Relaxed structures from a DFT study of Cr on Si's site at the Si core of the basal 30° Shockley partial in SiC (P63mc)

They can include metastable forms and reference structures, such as a clean host or a free molecule. Learned potentials proposed many of the starting structures, and made any amorphous part.

The defect in the dipole's cell (C448CrSi447, net moment 2 μB), relaxed in r2SCAN:
896
Lattice="19.1785 -20.1684 -0.681 18.2296 20.1684 0.7312 0 0 12.3107" pbc="T T T"
Si 11.869 0.265 0.046
Si 20.813 -2.2 0.129
C 15.394 -0.33 0.086
C 17.272 -17.956 0.194
Si 20.836 -17.332 0.197
C 20.888 -15.442 0.25
C 20.894 -5.354 0.238
Si 19.103 -4.729 0.227
C 19.048 -2.834 0.156
C 24.406 -2.804 0.167
Si 15.49 -2.219 0.192
Si 26.175 -2.144 0.174
C 15.554 -15.434 0.288
Si 19.114 -14.809 0.261
C 19.141 -12.913 0.291
C 24.502 -12.927 0.313
Si 15.585 -12.288 0.326
Si 20.925 -12.29 0.291
C 15.592 -10.404 0.325
C 20.931 -10.398 0.301
Si 17.369 -9.772 0.302
Si 22.713 -9.763 0.321
C 17.361 -7.879 0.283
C 22.704 -7.862 0.313
Si 15.582 -7.261 0.298
Si 20.917 -7.244 0.281
C 15.561 -5.376 0.271
C 26.27 -5.311 0.343
Si 13.781 -4.756 0.311
Si 24.464 -4.699 0.268
C 13.741 -2.863 0.275
Si 10.25 -2.318 0.337
C 13.806 -12.904 0.366
C 10.257 -10.392 0.428
C 26.287 -10.403 0.382
Si 12.037 -9.775 0.377
Si 28.07 -9.768 0.45
C 12.033 -7.893 0.357
Si 10.253 -7.286 0.418
Si 26.28 -7.217 0.385
C 10.249 -5.414 0.422
C 28.065 -7.855 0.475
Si 8.479 -4.785 0.496
Si 29.899 -4.713 0.531
C 8.487 -2.907 0.536
C 31.678 -5.356 0.597
C 29.964 -2.832 0.554
Si 8.668 0.248 0.592
C 3.221 -2.845 0.667
Si 4.999 -2.222 0.651
Si 31.762 -2.187 0.698
C 5.075 -0.327 0.749
C 31.886 -0.297 0.842
Si 3.326 0.313 0.778
Si 35.424 0.322 0.841
Si 30.144 0.331 0.924
C 3.426 2.203 0.874
Si 7.051 2.788 0.938
C 8.848 2.115 0.989
C 30.204 2.238 1.031
Si 33.741 2.846 0.965
C 7.09 4.685 0.996
Si 5.304 5.338 0.964
Si 7.112 7.86 1.039
Si 28.481 2.966 1.147
Si 10.698 5.297 1.122
Si 32.018 5.374 1.072
C 10.69 7.212 1.123
C 28.491 4.824 1.166
Si 26.711 5.418 1.242
C 26.709 7.296 1.233
Si 12.473 7.853 1.205
Si 28.488 7.903 1.174
C 12.465 9.754 1.216
Si 24.927 10.398 1.228
C 24.929 12.28 1.224
Si 12.475 12.92 1.248
C 24.998 2.252 1.316
C 12.498 4.684 1.258
C 23.182 4.752 1.322
Si 16.077 5.35 1.327
Si 21.404 5.372 1.342
C 16.053 7.246 1.283
C 21.384 7.264 1.31
Si 17.828 7.876 1.304
Si 23.154 7.896 1.285
C 17.818 9.765 1.292
C 23.15 9.776 1.266
Si 14.25 10.389 1.261
Si 19.597 10.399 1.293
C 14.255 12.289 1.282
C 19.604 12.292 1.3
Si 17.829 12.915 1.309
Si 23.159 12.908 1.27
C 17.855 14.804 1.34
C 23.175 14.791 1.301
Si 16.084 15.438 1.34
Si 21.411 15.431 1.338
Si 25.071 0.352 1.435
C 14.341 2.19 1.422
C 19.706 2.216 1.427
Si 12.524 2.786 1.353
Si 17.918 2.837 1.426
Si 23.223 2.864 1.372
C 17.866 4.726 1.358
C 16.137 17.334 1.402
Si 17.926 17.964 1.419
C 23.339 -0.298 1.523
Si 19.805 0.32 1.533
C 18.005 19.859 1.497
C 18.058 -0.322 1.573
Si 14.452 0.298 1.6
C 19.933 -17.959 1.722
Si 18.168 -17.328 1.742
C 16.392 -2.846 1.731
C 21.723 -2.823 1.691
Si 18.148 -2.21 1.684
Si 23.492 -2.183 1.682
C 12.663 -0.352 1.694
C 18.216 -15.439 1.795
Si 16.447 -14.805 1.826
Si 21.793 -14.815 1.798
C 21.819 -12.916 1.828
Si 18.252 -12.29 1.835
Si 23.606 -12.294 1.85
C 18.26 -10.402 1.839
Si 20.038 -9.768 1.837
C 14.694 -7.881 1.846
C 20.029 -7.872 1.822
Si 18.247 -7.253 1.815
C 18.224 -5.365 1.778
C 23.577 -5.335 1.814
Si 16.44 -4.739 1.791
Si 21.778 -4.718 1.771
C 27.105 -2.755 1.766
Si 12.828 -2.234 1.807
C 16.471 -12.912 1.856
Si 12.924 -12.275 1.915
C 12.928 -10.398 1.907
C 23.609 -10.397 1.867
Si 14.702 -9.772 1.867
Si 25.392 -9.761 1.911
C 25.385 -7.85 1.916
Si 12.913 -7.267 1.883
Si 23.595 -7.231 1.857
C 12.894 -5.38 1.867
Si 11.113 -4.758 1.944
Si 27.166 -4.661 1.888
Si 9.364 -9.775 1.976
C 9.362 -7.899 1.962
Si 7.59 -7.277 2.022
Si 28.963 -7.221 2.033
C 7.598 -5.401 2.046
C 28.97 -5.302 2.048
C 11.067 -2.832 1.951
Si 5.839 -4.75 2.106
Si 7.666 -2.259 2.117
Cr 29.015 -2.208 2.145
Si 32.585 -4.721 2.161
C 5.877 -2.856 2.164
C 32.641 -2.823 2.233
Si 2.35 -2.208 2.217
C 7.827 -0.367 2.195
Si 34.439 -2.2 2.269
C 2.422 -0.313 2.295
Si 0.669 0.319 2.318
Si 6.026 0.287 2.278
C 34.526 -0.305 2.369
Si 32.768 0.333 2.408
Si 27.643 0.538 2.358
C 6.126 2.175 2.445
Si 4.345 2.82 2.43
C 29.297 -0.27 2.49
C 32.848 2.222 2.5
C 4.395 4.713 2.488
Si 9.781 2.727 2.619
Si 31.094 2.861 2.572
C 9.791 4.646 2.625
C 31.126 4.75 2.618
Si 8.001 5.31 2.559
C 8.008 7.222 2.584
C 27.621 2.365 2.711
Si 29.371 5.417 2.697
C 29.377 7.295 2.705
Si 9.793 7.85 2.652
C 9.787 9.756 2.678
Si 11.569 10.393 2.745
Si 25.853 2.915 2.827
C 25.828 4.789 2.799
Si 13.396 5.329 2.799
Si 24.055 5.396 2.845
C 13.375 7.231 2.76
C 24.044 7.281 2.821
Si 15.155 7.866 2.81
Si 20.494 7.884 2.846
Si 25.818 7.902 2.778
C 15.144 9.759 2.807
C 20.486 9.77 2.83
C 25.816 9.776 2.759
Si 16.926 10.394 2.829
Si 22.263 10.402 2.81
C 11.568 12.303 2.772
C 16.933 12.291 2.843
C 22.268 12.29 2.812
Si 15.154 12.915 2.831
Si 20.496 12.914 2.84
C 11.607 2.136 2.896
C 22.356 2.229 2.93
Si 15.239 2.824 2.949
C 15.191 4.714 2.867
C 20.527 4.736 2.893
Si 18.746 5.361 2.89
C 18.721 7.255 2.85
C 15.181 14.808 2.863
C 20.518 14.801 2.871
Si 18.751 15.436 2.889
C 18.798 17.33 2.947
C 26.049 -0.247 2.988
Si 22.444 0.335 3.044
C 17.037 2.206 2.975
Si 20.576 2.847 2.952
C 15.403 -0.334 3.131
C 20.697 -0.311 3.091
Si 17.149 0.311 3.087
C 19.047 -2.834 3.237
Si 20.811 -2.199 3.211
C 17.272 -17.956 3.272
Si 20.837 -17.333 3.273
C 20.889 -15.442 3.327
Si 19.114 -14.809 3.339
C 15.562 -5.376 3.345
C 20.893 -5.354 3.318
Si 19.102 -4.729 3.306
C 13.742 -2.867 3.332
C 24.434 -2.788 3.259
Si 15.49 -2.222 3.257
Si 26.224 -2.117 3.264
Si 11.792 0.255 3.295
C 15.554 -15.433 3.365
C 13.807 -12.903 3.443
C 19.141 -12.913 3.369
C 24.5 -12.923 3.391
Si 15.585 -12.288 3.402
Si 20.925 -12.29 3.369
C 15.592 -10.404 3.4
C 20.931 -10.398 3.379
Si 17.369 -9.772 3.379
Si 22.713 -9.764 3.399
C 12.033 -7.893 3.434
C 17.361 -7.879 3.359
C 22.704 -7.863 3.392
Si 15.582 -7.261 3.375
Si 20.916 -7.245 3.359
C 26.277 -5.303 3.429
Si 13.782 -4.758 3.384
Si 24.473 -4.69 3.35
C 10.257 -10.39 3.506
C 26.288 -10.403 3.46
Si 12.037 -9.775 3.453
Si 28.07 -9.767 3.527
Si 10.253 -7.287 3.486
Si 26.281 -7.213 3.465
C 10.248 -5.416 3.492
C 28.065 -7.853 3.552
Si 8.476 -4.791 3.585
Si 29.901 -4.691 3.63
C 8.474 -2.917 3.646
Si 10.229 -2.317 3.598
C 31.676 -5.349 3.675
C 3.222 -2.844 3.739
Si 5.001 -2.221 3.72
C 29.988 -2.802 3.752
Si 31.773 -2.175 3.787
C 5.084 -0.327 3.793
Si 3.33 0.312 3.835
Si 8.594 0.263 3.841
C 31.875 -0.285 3.945
Si 35.427 0.322 3.919
C 3.429 2.202 3.949
Si 30.116 0.364 4.027
Si 7.037 2.803 4.023
Si 33.742 2.848 4.043
Si 5.3 5.343 4.043
C 8.813 2.139 4.085
C 30.212 2.25 4.122
C 7.082 4.696 4.075
Si 32.019 5.375 4.15
Si 7.111 7.861 4.117
C 10.218 -0.507 4.16
Si 28.477 2.927 4.234
C 28.487 4.803 4.248
Si 10.7 5.297 4.196
C 10.691 7.212 4.199
C 12.503 4.689 4.329
Si 26.713 5.414 4.32
C 26.71 7.294 4.31
Si 12.473 7.853 4.282
Si 28.487 7.906 4.252
C 12.465 9.754 4.293
C 23.15 9.776 4.343
Si 14.249 10.39 4.339
Si 24.927 10.399 4.305
C 24.93 12.281 4.3
Si 12.473 12.924 4.326
Si 23.159 12.909 4.346
C 24.998 2.261 4.391
Si 12.537 2.796 4.425
Si 23.224 2.865 4.447
C 17.864 4.725 4.436
C 23.182 4.753 4.399
Si 16.076 5.348 4.405
Si 21.405 5.373 4.419
C 16.052 7.245 4.361
C 21.384 7.265 4.387
Si 17.828 7.876 4.382
Si 23.154 7.896 4.362
C 17.818 9.765 4.37
Si 19.597 10.398 4.37
C 14.254 12.291 4.36
C 19.604 12.292 4.378
Si 17.829 12.915 4.387
C 17.855 14.804 4.419
C 23.175 14.792 4.374
Si 16.084 15.439 4.418
Si 21.411 15.431 4.413
Si 25.111 0.369 4.497
C 14.357 2.191 4.494
C 19.703 2.215 4.506
Si 17.915 2.835 4.505
C 16.138 17.334 4.481
Si 17.927 17.964 4.497
C 23.361 -0.289 4.585
Si 19.795 0.32 4.613
C 18.007 19.859 4.577
C 18.04 -0.32 4.654
Si 14.536 0.297 4.662
C 19.936 -17.96 4.8
Si 18.17 -17.329 4.82
Si 21.781 -4.717 4.849
C 16.381 -2.843 4.81
C 21.728 -2.82 4.768
Si 18.141 -2.209 4.762
Si 23.499 -2.173 4.759
C 12.847 -0.367 4.75
C 18.217 -15.439 4.873
Si 16.447 -14.805 4.905
Si 21.79 -14.811 4.876
C 16.471 -12.911 4.934
C 21.817 -12.914 4.906
Si 18.252 -12.29 4.913
Si 23.606 -12.294 4.928
C 18.259 -10.402 4.917
C 23.609 -10.397 4.945
Si 14.707 -9.777 4.945
Si 20.038 -9.768 4.915
C 14.705 -7.894 4.924
C 20.028 -7.872 4.9
Si 18.245 -7.253 4.893
Si 23.596 -7.231 4.933
C 12.927 -5.419 4.944
C 18.22 -5.364 4.856
C 23.579 -5.335 4.889
Si 16.435 -4.738 4.87
C 27.203 -2.727 4.88
Si 12.873 -2.261 4.881
Si 12.925 -12.274 4.993
C 12.929 -10.396 4.985
Si 25.393 -9.76 4.989
C 9.365 -7.891 5.041
C 25.386 -7.848 4.994
Si 12.93 -7.287 4.961
Si 11.154 -4.838 5.018
Si 27.189 -4.657 4.973
C 11.167 -3.009 5.02
Si 9.366 -9.771 5.054
Si 7.588 -7.278 5.102
Si 28.965 -7.223 5.11
C 7.59 -5.406 5.126
C 28.974 -5.318 5.127
Si 5.829 -4.756 5.184
Si 32.587 -4.72 5.239
C 5.844 -2.87 5.244
Si 7.603 -2.251 5.199
Si 29.031 -2.134 5.231
C 32.654 -2.825 5.315
Si 2.357 -2.209 5.295
C 7.615 -0.358 5.296
Si 34.445 -2.199 5.35
C 2.44 -0.313 5.371
C 34.535 -0.304 5.447
Si 0.678 0.318 5.396
Si 5.93 0.303 5.369
C 29.169 -0.255 5.531
Si 32.783 0.336 5.481
C 6.102 2.189 5.525
Si 4.334 2.832 5.511
C 32.853 2.224 5.58
Si 31.101 2.869 5.65
C 4.389 4.721 5.566
Si 8.003 5.311 5.636
Si 9.8 2.74 5.687
C 9.797 4.653 5.702
C 31.129 4.755 5.697
C 8.008 7.222 5.661
Si 9.793 7.849 5.729
C 27.592 2.374 5.783
Si 29.373 5.421 5.766
C 13.374 7.229 5.838
C 29.378 7.297 5.779
C 9.787 9.756 5.755
C 25.816 9.779 5.837
Si 11.569 10.394 5.822
C 11.569 12.302 5.849
C 10.245 -0.515 5.899
Si 25.838 2.928 5.901
C 15.189 4.713 5.948
C 25.822 4.798 5.879
Si 13.393 5.326 5.88
Si 24.051 5.4 5.923
C 18.722 7.255 5.927
C 24.042 7.284 5.899
Si 15.154 7.865 5.888
Si 20.494 7.884 5.924
Si 25.818 7.904 5.855
C 15.144 9.759 5.884
C 20.487 9.77 5.908
Si 16.926 10.394 5.907
Si 22.263 10.402 5.887
C 16.933 12.291 5.92
C 22.269 12.291 5.889
Si 15.154 12.915 5.909
Si 20.497 12.915 5.917
C 15.182 14.807 5.941
C 20.52 14.802 5.949
C 25.949 -0.284 6.044
C 11.638 2.154 5.955
C 22.359 2.23 6.007
Si 15.235 2.823 6.03
Si 20.578 2.847 6.029
C 20.528 4.736 5.97
Si 18.746 5.361 5.967
Si 18.752 15.436 5.967
C 18.801 17.331 6.026
Si 22.455 0.336 6.112
Si 27.591 0.556 6.147
C 17.035 2.206 6.056
C 15.394 -0.33 6.241
C 20.705 -0.311 6.164
Si 11.869 0.265 6.201
Si 17.144 0.312 6.185
C 19.048 -2.834 6.312
C 24.431 -2.8 6.333
Si 15.489 -2.219 6.347
Si 20.813 -2.199 6.286
Si 26.208 -2.136 6.341
C 17.273 -17.956 6.351
Si 20.836 -17.332 6.352
C 15.554 -15.433 6.445
C 20.888 -15.442 6.405
Si 19.114 -14.809 6.417
C 19.141 -12.913 6.447
Si 20.925 -12.29 6.447
C 17.361 -7.879 6.438
Si 20.916 -7.244 6.436
C 15.561 -5.376 6.426
C 20.894 -5.354 6.394
Si 19.103 -4.729 6.382
Si 24.471 -4.696 6.427
C 13.741 -2.863 6.431
C 13.806 -12.902 6.522
C 24.502 -12.927 6.468
Si 15.585 -12.288 6.482
C 15.592 -10.403 6.481
C 20.931 -10.398 6.457
C 26.288 -10.403 6.537
Si 12.037 -9.775 6.532
Si 17.369 -9.772 6.457
Si 22.713 -9.763 6.477
C 12.033 -7.893 6.512
C 22.704 -7.862 6.469
Si 15.581 -7.261 6.453
Si 26.284 -7.211 6.543
C 26.28 -5.298 6.506
Si 13.781 -4.756 6.466
Si 10.25 -2.318 6.492
C 10.257 -10.391 6.584
Si 28.07 -9.768 6.604
C 28.066 -7.854 6.629
Si 10.253 -7.286 6.573
C 10.249 -5.414 6.577
Si 8.479 -4.785 6.651
Si 29.895 -4.695 6.698
C 8.487 -2.907 6.691
Si 8.668 0.248 6.747
C 31.674 -5.348 6.752
C 3.222 -2.845 6.822
C 29.943 -2.798 6.769
Si 4.999 -2.222 6.806
Si 31.759 -2.189 6.851
C 5.075 -0.327 6.904
Si 3.327 0.313 6.934
C 31.884 -0.294 6.999
Si 35.426 0.322 6.998
C 3.426 2.203 7.03
Si 30.147 0.348 7.076
C 8.848 2.115 7.144
Si 7.051 2.788 7.093
Si 33.743 2.847 7.122
Si 5.304 5.338 7.12
C 30.205 2.245 7.188
C 7.09 4.685 7.151
Si 32.019 5.376 7.229
Si 7.112 7.86 7.194
Si 28.481 2.972 7.302
C 28.491 4.828 7.322
Si 10.698 5.297 7.277
C 10.69 7.212 7.278
Si 28.488 7.904 7.33
C 12.498 4.684 7.413
Si 26.71 5.42 7.397
C 16.053 7.246 7.439
C 26.709 7.297 7.388
Si 12.473 7.854 7.36
Si 23.154 7.896 7.44
C 12.465 9.754 7.37
C 17.818 9.765 7.448
C 23.15 9.776 7.422
Si 14.249 10.39 7.417
Si 19.597 10.399 7.448
Si 24.927 10.398 7.384
C 14.253 12.292 7.437
C 24.929 12.28 7.379
Si 12.473 12.925 7.403
Si 23.159 12.908 7.426
C 24.998 2.252 7.471
Si 12.524 2.786 7.509
Si 23.223 2.865 7.527
C 17.865 4.726 7.513
C 23.182 4.753 7.478
Si 16.077 5.35 7.483
Si 21.404 5.372 7.498
C 21.384 7.264 7.465
Si 17.828 7.876 7.459
C 19.604 12.292 7.455
Si 17.829 12.915 7.464
C 17.855 14.805 7.496
C 23.175 14.791 7.457
Si 16.084 15.439 7.496
Si 21.411 15.431 7.493
Si 25.072 0.352 7.59
C 14.341 2.19 7.577
C 19.705 2.216 7.582
Si 17.917 2.837 7.581
C 16.139 17.334 7.562
Si 17.927 17.964 7.576
C 18.057 -0.321 7.728
C 23.341 -0.297 7.678
Si 19.805 0.321 7.688
C 18.007 19.86 7.654
C 21.726 -2.823 7.846
Si 18.147 -2.21 7.839
Si 23.498 -2.182 7.838
C 12.662 -0.351 7.849
Si 14.452 0.298 7.755
C 19.933 -17.959 7.878
Si 18.169 -17.328 7.898
C 18.223 -5.365 7.933
Si 16.439 -4.739 7.946
Si 21.779 -4.718 7.926
C 16.391 -2.846 7.886
C 18.217 -15.439 7.951
Si 16.448 -14.804 7.982
Si 21.793 -14.815 7.953
C 16.472 -12.912 8.012
C 21.819 -12.916 7.983
Si 18.252 -12.29 7.991
Si 23.606 -12.294 8.005
C 18.259 -10.402 7.995
C 23.609 -10.397 8.022
Si 14.702 -9.771 8.023
Si 20.038 -9.768 7.992
C 14.694 -7.881 8.002
C 20.029 -7.872 7.977
Si 12.913 -7.266 8.039
Si 18.246 -7.253 7.97
Si 23.595 -7.231 8.012
C 12.894 -5.38 8.022
C 23.579 -5.335 7.968
C 27.205 -2.721 7.962
Si 12.828 -2.234 7.962
Si 12.924 -12.275 8.071
C 12.928 -10.398 8.063
Si 9.364 -9.775 8.131
Si 25.393 -9.76 8.066
C 9.362 -7.899 8.118
C 25.386 -7.849 8.07
Si 11.113 -4.758 8.099
Si 27.19 -4.654 8.052
C 11.067 -2.832 8.106
Si 7.59 -7.277 8.178
Si 28.965 -7.224 8.187
C 7.598 -5.401 8.201
C 28.974 -5.318 8.203
Si 5.839 -4.75 8.261
Si 32.582 -4.721 8.316
C 5.877 -2.856 8.319
Si 7.666 -2.259 8.273
Si 29.05 -2.157 8.301
C 32.635 -2.824 8.389
Si 2.351 -2.208 8.373
Si 34.435 -2.2 8.426
C 7.827 -0.367 8.351
Si 6.026 0.287 8.433
C 2.422 -0.314 8.45
C 34.524 -0.305 8.525
Si 0.67 0.319 8.474
Si 27.634 0.55 8.507
C 29.273 -0.291 8.617
Si 32.765 0.33 8.564
C 6.126 2.175 8.6
Si 4.345 2.82 8.586
C 4.395 4.713 8.643
C 32.847 2.22 8.656
Si 31.094 2.862 8.728
Si 8.001 5.309 8.714
C 8.008 7.222 8.739
Si 9.781 2.727 8.775
C 9.792 4.646 8.78
C 31.126 4.751 8.774
Si 9.793 7.85 8.807
C 9.787 9.755 8.833
C 27.62 2.369 8.865
Si 29.371 5.418 8.853
C 13.375 7.231 8.915
C 29.377 7.295 8.861
Si 25.818 7.903 8.933
C 25.816 9.777 8.915
Si 11.569 10.393 8.9
C 11.569 12.301 8.926
Si 25.851 2.918 8.981
C 15.191 4.714 9.022
C 20.527 4.736 9.049
C 25.828 4.791 8.954
Si 13.396 5.329 8.954
Si 18.745 5.361 9.045
Si 24.054 5.396 9.001
C 18.721 7.255 9.005
C 24.043 7.281 8.977
Si 15.155 7.866 8.966
Si 20.494 7.884 9.001
C 15.144 9.759 8.962
C 20.486 9.77 8.985
Si 16.926 10.394 8.984
Si 22.263 10.402 8.965
C 16.932 12.291 8.998
C 22.268 12.29 8.967
Si 15.153 12.916 8.986
Si 20.496 12.914 8.995
C 15.179 14.808 9.019
C 20.518 14.801 9.026
Si 18.751 15.436 9.045
C 26.051 -0.248 9.143
C 11.607 2.136 9.051
C 17.037 2.206 9.13
C 22.355 2.23 9.085
Si 15.239 2.824 9.105
Si 20.576 2.848 9.107
C 18.799 17.33 9.104
C 20.697 -0.311 9.245
Si 17.149 0.31 9.242
Si 22.444 0.335 9.199
C 15.403 -0.334 9.286
C 17.272 -17.956 9.427
Si 20.838 -17.333 9.428
C 19.046 -2.834 9.391
C 24.442 -2.788 9.408
Si 15.49 -2.222 9.412
Si 20.809 -2.199 9.363
Si 26.23 -2.119 9.424
C 15.554 -15.434 9.521
C 20.889 -15.442 9.483
Si 19.115 -14.809 9.494
C 19.141 -12.913 9.524
C 24.499 -12.924 9.546
Si 20.925 -12.29 9.524
C 20.931 -10.399 9.534
Si 17.369 -9.772 9.534
C 17.361 -7.88 9.514
C 22.703 -7.864 9.546
Si 15.582 -7.261 9.531
Si 20.916 -7.245 9.514
C 15.562 -5.376 9.5
C 20.892 -5.355 9.472
Si 13.782 -4.758 9.539
Si 19.101 -4.729 9.46
Si 24.475 -4.691 9.504
C 13.742 -2.867 9.487
Si 11.792 0.255 9.45
C 13.807 -12.904 9.599
Si 15.585 -12.288 9.558
C 15.592 -10.404 9.556
C 26.287 -10.405 9.614
Si 12.037 -9.775 9.608
Si 22.713 -9.764 9.554
C 12.033 -7.893 9.589
Si 10.253 -7.287 9.641
Si 26.283 -7.213 9.618
C 10.248 -5.416 9.647
C 26.279 -5.302 9.581
C 10.257 -10.39 9.662
Si 28.07 -9.769 9.681
C 28.065 -7.857 9.705
Si 8.476 -4.791 9.74
C 31.672 -5.35 9.831
Si 29.892 -4.7 9.778
C 8.475 -2.917 9.802
C 29.933 -2.804 9.846
Si 10.229 -2.317 9.753
C 3.222 -2.844 9.894
Si 5.001 -2.221 9.876
Si 31.748 -2.187 9.935
C 5.084 -0.327 9.948
Si 3.331 0.312 9.991
Si 8.594 0.263 9.997
C 31.861 -0.293 10.094
Si 35.426 0.322 10.074
C 3.429 2.202 10.104
Si 30.103 0.351 10.168
C 8.813 2.139 10.241
Si 7.037 2.803 10.178
Si 33.742 2.847 10.198
C 7.082 4.695 10.23
Si 5.3 5.343 10.198
C 10.218 -0.507 10.315
C 30.206 2.239 10.271
Si 32.019 5.374 10.306
Si 7.111 7.86 10.272
Si 28.474 2.925 10.39
C 28.486 4.801 10.403
Si 10.7 5.297 10.351
C 10.691 7.212 10.354
Si 12.473 7.853 10.438
Si 28.487 7.906 10.408
C 12.465 9.754 10.448
C 24.997 2.261 10.545
C 12.503 4.689 10.484
Si 26.713 5.414 10.476
C 16.052 7.245 10.516
C 21.384 7.265 10.542
C 26.71 7.294 10.466
Si 17.828 7.876 10.537
Si 23.154 7.896 10.517
C 17.818 9.765 10.525
C 23.15 9.776 10.499
Si 14.249 10.39 10.494
Si 19.597 10.398 10.526
Si 24.927 10.399 10.461
C 14.253 12.291 10.515
C 19.604 12.292 10.533
C 24.93 12.281 10.456
Si 12.472 12.923 10.481
Si 17.829 12.915 10.542
Si 23.159 12.908 10.501
C 23.175 14.792 10.53
C 14.357 2.191 10.649
Si 12.537 2.796 10.58
Si 23.224 2.866 10.602
C 17.864 4.725 10.591
C 23.182 4.753 10.555
Si 16.076 5.348 10.561
Si 21.405 5.373 10.575
C 17.854 14.804 10.574
Si 16.083 15.438 10.573
Si 21.412 15.431 10.568
C 16.137 17.333 10.636
C 23.359 -0.289 10.738
Si 25.11 0.37 10.651
C 19.703 2.215 10.661
Si 17.915 2.835 10.66
Si 17.926 17.964 10.652
C 18.006 19.859 10.732
C 18.04 -0.32 10.809
Si 14.537 0.297 10.817
Si 19.795 0.32 10.767
C 21.724 -2.821 10.918
Si 18.14 -2.209 10.917
Si 23.492 -2.175 10.905
C 12.847 -0.367 10.906
C 19.936 -17.96 10.955
Si 18.169 -17.329 10.975
C 18.217 -15.439 11.028
Si 21.79 -14.811 11.032
Si 18.245 -7.253 11.048
C 18.22 -5.364 11.011
C 23.577 -5.338 11.04
Si 16.435 -4.738 11.025
Si 21.779 -4.717 11.001
C 16.381 -2.843 10.965
C 27.186 -2.734 11.039
Si 12.873 -2.261 11.036
Si 16.447 -14.805 11.06
C 16.471 -12.912 11.089
C 21.817 -12.914 11.062
Si 12.924 -12.275 11.148
Si 18.252 -12.29 11.068
Si 23.606 -12.294 11.083
C 12.928 -10.397 11.14
C 18.259 -10.402 11.072
C 23.609 -10.397 11.1
Si 14.707 -9.777 11.1
Si 20.038 -9.768 11.07
Si 25.392 -9.762 11.143
C 14.705 -7.894 11.079
C 20.028 -7.872 11.055
C 25.385 -7.852 11.146
Si 12.93 -7.287 11.116
Si 23.595 -7.233 11.087
C 12.927 -5.419 11.099
Si 27.183 -4.661 11.128
Si 9.366 -9.771 11.209
C 9.365 -7.891 11.196
Si 11.154 -4.838 11.173
C 11.167 -3.009 11.175
Si 7.588 -7.279 11.257
Si 28.963 -7.229 11.263
C 7.59 -5.406 11.281
C 28.968 -5.328 11.278
Si 5.829 -4.756 11.339
Si 32.585 -4.724 11.393
C 5.844 -2.87 11.399
Si 7.603 -2.251 11.355
Si 2.357 -2.209 11.45
Si 29.009 -2.146 11.372
C 32.642 -2.828 11.462
Si 34.439 -2.2 11.501
C 7.615 -0.358 11.451
C 2.44 -0.313 11.526
Si 5.93 0.303 11.524
C 34.531 -0.306 11.599
Si 0.677 0.318 11.551
Si 32.777 0.331 11.631
C 29.162 -0.266 11.678
C 6.102 2.189 11.681
C 32.851 2.221 11.732
Si 4.334 2.832 11.666
C 4.389 4.721 11.721
Si 9.8 2.74 11.842
Si 31.097 2.861 11.801
Si 8.003 5.31 11.791
C 8.008 7.222 11.817
C 27.591 2.367 11.939
C 9.797 4.653 11.857
C 31.128 4.75 11.85
Si 29.372 5.419 11.922
C 29.378 7.295 11.935
Si 9.793 7.849 11.885
C 9.787 9.755 11.911
C 25.822 4.796 12.034
Si 13.393 5.326 12.035
C 13.374 7.229 11.994
Si 15.154 7.865 12.043
Si 25.818 7.903 12.01
C 15.144 9.758 12.039
C 25.816 9.778 11.992
Si 11.569 10.392 11.977
Si 22.263 10.402 12.043
C 11.569 12.299 12.004
C 22.269 12.291 12.044
C 10.245 -0.515 12.055
C 11.638 2.154 12.111
Si 25.838 2.926 12.056
C 15.189 4.713 12.103
C 20.528 4.735 12.126
Si 18.746 5.36 12.122
Si 24.052 5.399 12.078
C 18.722 7.255 12.083
C 24.042 7.283 12.054
Si 20.494 7.884 12.079
C 20.487 9.77 12.063
Si 16.926 10.394 12.062
C 16.933 12.29 12.076
Si 15.154 12.914 12.064
Si 20.497 12.915 12.072
C 15.181 14.807 12.096
C 20.52 14.802 12.104
Si 18.752 15.436 12.122
C 25.944 -0.285 12.2
C 17.035 2.206 12.212
C 22.359 2.229 12.162
Si 15.235 2.823 12.185
Si 20.578 2.847 12.184
C 18.801 17.331 12.18
C 20.705 -0.312 12.318
Si 17.144 0.311 12.341
Si 22.455 0.335 12.266
Si 27.591 0.548 12.306
